Task: estimate the PET-OMat-S (machine-learned potential) result for Hf2V2C3N [Pmmm].
Answer: lowest optical phonon frequency at Γ (imaginary shown as negative) 125.1 cm⁻¹

Q: What does HSE give for Na4LiI5 [Immm] (remark: doubtful: two programs disagree under PBEsol)?
A: The lowest optical phonon frequency at Γ (imaginary shown as negative) is -92.98 cm⁻¹.

Task: estimate the GGA-PBEsol result for ordered Mg0.75Zn0.25Se0.25Te0.75 [Cm] (-0.75% isotropic strain within the (100) plane).
Answer: lowest optical phonon frequency at Γ (imaginary shown as negative) 36.68 cm⁻¹

Task: estimate the PET-MAD-S 1.6+D3(BJ) (machine-learned potential) result for stannite-type Cu2HgSiTe4 (+3% biaxial strain parallel to (110), zero out-of-plane strain).
Answer: lowest optical phonon frequency at Γ (imaginary shown as negative) 36.16 cm⁻¹

Q: What does GGA-PBEsol give for V2C [P-31m]?
A: The lowest optical phonon frequency at Γ (imaginary shown as negative) is 188.3 cm⁻¹, the phonon-limited basal-plane resistivity at 300 K is 38.87 micro-ohm cm, the ρ_c (phonon-limited, 300 K) is 25.59 micro-ohm cm, the e-ph coupling constant is 0.256 and the electronic mean free path ℓ at 300 K is 5.362 nm.

Q: What does HSE give for SrPdSb [P-6m2] (+3% uniaxial strain along [1-100])?
A: The lowest optical phonon frequency at Γ (imaginary shown as negative) is 83.34 cm⁻¹.

Task: estimate the optPBE-vdW result for CaMg2Cd3 [P4/mmm].
Answer: lowest optical phonon frequency at Γ (imaginary shown as negative) 57.91 cm⁻¹

Q: What does r²SCAN give for BaWO3 [Pm-3m]?
A: The lowest optical phonon frequency at Γ (imaginary shown as negative) is 129.1 cm⁻¹.

Task: estimate the r²SCAN result for InAu2Sb [Pm] (-0.75% uniaxial strain along [010]).
Answer: lowest optical phonon frequency at Γ (imaginary shown as negative) 30.50 cm⁻¹

Q: What does HSE give for Ni3Al [Fm-3m]?
A: The lowest optical phonon frequency at Γ (imaginary shown as negative) is 197.2 cm⁻¹.

Q: What does GFN1-xTB (tight binding) give for In3PAs2 [Pmm2]?
A: The lowest optical phonon frequency at Γ (imaginary shown as negative) is 14.24 cm⁻¹.

Q: What does PET-OMat-S (machine-learned potential) give for Zn3SSe2 [I-4m2]?
A: The lowest optical phonon frequency at Γ (imaginary shown as negative) is 65.67 cm⁻¹, the average lattice thermal conductivity at 300 K is 13.08 W/m-K, the κ_L perpendicular to c at 300 K is 13.82 W/m-K, the lattice thermal conductivity parallel to c (300 K) is 11.60 W/m-K and the isotropic average of the lattice thermal conductivity tensor at 300 K in the absence of isotopic disorder is 13.62 W/m-K.

Q: What does r²SCAN give for Mg5ScPd3Zn3 [Imm2]?
A: The lowest optical phonon frequency at Γ (imaginary shown as negative) is 24.19 cm⁻¹.

Task: estimate the LDA result for SnSi5C6 [Pmm2].
Answer: lowest optical phonon frequency at Γ (imaginary shown as negative) 139.1 cm⁻¹

Q: What does GGA-PBEsol give for ordered AlP0.75As0.25 [R3m] (-1.5% isotropic strain within the (0001) plane)?
A: The lowest optical phonon frequency at Γ (imaginary shown as negative) is 65.48 cm⁻¹, the average lattice thermal conductivity at 300 K is 41.77 W/m-K, the κ_L perpendicular to c at 300 K is 48.68 W/m-K and the isotropic average of the lattice thermal conductivity tensor at 300 K in the absence of isotopic disorder is 41.77 W/m-K.

Task: estimate the HSE result for CsCl-type KH (+2.4% biaxial strain parallel to (001), zero out-of-plane strain).
Answer: lowest optical phonon frequency at Γ (imaginary shown as negative) 338.7 cm⁻¹

Task: estimate the PET-OMat-S (machine-learned potential) result for CoWF6 [R-3].
Answer: lowest optical phonon frequency at Γ (imaginary shown as negative) 93.21 cm⁻¹

Task: estimate the r2SCAN+D4 result for K3AlP2 [Ibam] (+2.4% isotropic strain within the (001) plane).
Answer: lowest optical phonon frequency at Γ (imaginary shown as negative) 62.77 cm⁻¹

Task: estimate the HSE result for CaPd2P4 [I4/mmm].
Answer: lowest optical phonon frequency at Γ (imaginary shown as negative) 64.67 cm⁻¹

Q: What does GGA-PBEsol give for HgTlBiSnBr4 [Cm] (remark: doubtful: it relaxed to a cell whose proportions differ from the given one's by over 8%)?
A: The lowest optical phonon frequency at Γ (imaginary shown as negative) is -28.56 cm⁻¹, the average ε_∞ is 8.451 and the isotropically averaged refractive index n(λ → ∞) is 2.907.

Q: What does PET-OMAD-S+D3(BJ) (machine-learned potential) give for KNaCu2Se2 [P-3m1] (-2% biaxial strain in the (0001) plane)?
A: The lowest optical phonon frequency at Γ (imaginary shown as negative) is 60.75 cm⁻¹.

Q: What does r²SCAN give for stannite-type Cu2HgSnTe4 (+1.5% shear deformation between [110] and [001])?
A: The lowest optical phonon frequency at Γ (imaginary shown as negative) is 36.23 cm⁻¹.

Q: What does PET-MAD-S 1.6 (machine-learned potential) give for SrHfSe3 [P-1] (on the lattice of BaHfSe3)?
A: The lowest optical phonon frequency at Γ (imaginary shown as negative) is 32.60 cm⁻¹.

Q: What does r²SCAN give for TiAlH6 [R-3] (using the CrAlH6 cell parameters) (remark: doubtful: the run may have ended in a false, metastable or unconverged electronic or spin state)?
A: The lowest optical phonon frequency at Γ (imaginary shown as negative) is -613.5 cm⁻¹.